Simulation summary

Compound  Space group  System  Theory  Result
TaFeOsAl  F-43m  -  r2SCAN+SOC  spin-orbit split-off energy 0.022 eV; spin-orbit-induced spin splitting in the valence band 11 meV; conduction-band spin splitting 0.00 meV; spin-splitting coefficient α for conduction electrons 0.09 eV Å
BaPt6Ga12  #166  -  r2SCAN  unscreened intraband plasma energy 2.09 eV; unscreened plasma energy (minimum over polarisation directions) 1.95 eV; lowest plasmon energy 14.04 eV; Q_LSP (−ε′/ε″) at 633 nm 0.00; total solar absorptance of an opaque surface 40 %; visible light transmittance of a 10 nm film 17 %
Ni2ZnGa  #123  -  r2SCAN  partial DOS of Ni 3d states at EF per eV and Ni atom 0.66; partial DOS of Zn 3d states at EF per eV and Zn atom 0.012; partial DOS of Ga 4s states at EF per eV and Ga atom 0.056; partial DOS of Ga 4p states at EF per eV and Ga atom 0.35
Pd15Ga4Bi  #123  -  r2SCAN  DOS at the Fermi level 0.66 per eV per atom
Au5As  #38  -  r2SCAN  unscreened intraband plasma energy 5.70 eV; unscreened plasma energy (minimum over polarisation directions) 5.29 eV; lowest plasmon energy 10.83 eV; Q_LSP (−ε′/ε″) at 633 nm 0.86; total solar absorptance of an opaque surface 30 %; visible light transmittance of a 10 nm film 25 %
Rb2KGdCl6  #225  -  r2SCAN+rVV10  m*_DOS (electrons) 23 mₑ; effective conduction band density of states (300 K) 2.8e+21 cm^-3; energy difference from the first conduction band to the next with the same spin 0.06 eV; ΔE from CBM to opposite-spin CBM 0.81 eV; hole effective mass 3.0 mₑ; m*_DOS,h 10 mₑ
C12H14FeN2O2S2  #2  -  r2SCAN+rVV10  mh* (6° from b) 6.2 mₑ; hole effective mass along a direction 30° from [101] 36 mₑ
LaZnSn  #187  -  r2SCAN  DOS at the Fermi level 0.56 per eV per atom
SrMg3Zn2  #191  -  r2SCAN  hyperbolic spectral bandwidth Δ(ħω) 0.00 eV; average interband contribution to Im(ε) in the 800–2500 nm range 43
AuSb3  #65  121Sb Mössbauer spectrum  r2SCAN+rVV10  ⟨δ⟩ relative to InSb -2.13 mm/s
KAgCd2Cl6  #15  -  r2SCAN+rVV10  per-atom electron population of the occupied Cl(3p) states 5.7; band center ε_3p − E_VBM of occupied Cl states -2.32 eV
NiPtSi2  #11  -  r2SCAN  partial DOS of Ni 3d states at EF per eV and Ni atom 0.50; partial DOS of Pt 5d states at EF per eV and Pt atom 0.16; partial DOS of Si 3p states at EF per eV and Si atom 0.23
Mg3ZnBi  #11  -  r2SCAN  ε″ (interband, 0.5 eV) 57; ε″ (interband, 0.75 eV) 42; ε″ (interband, 1 eV) 29; ε″ (interband, 1.25 eV) 28; ε″ (interband, 1.5 eV) 30; ε″ (interband, 2 eV) 29
VMoGaC  #187  -  r2SCAN  d ln μ/d ln V of the magnetic moment μ 6.33; bulk modulus (K) 196 GPa
Sr4GeAs4  #218  -  r2SCAN+rVV10  band center ε_4p − E_VBM of occupied As states -1.47 eV
GdCo5P3  Pnma  -  r2SCAN  average partial charge on gadolinium by Bader partitioning 1.56 e; average partial charge on cobalt by Bader partitioning 0.11 e; average partial charge on phosphorus by Bader partitioning -0.71 e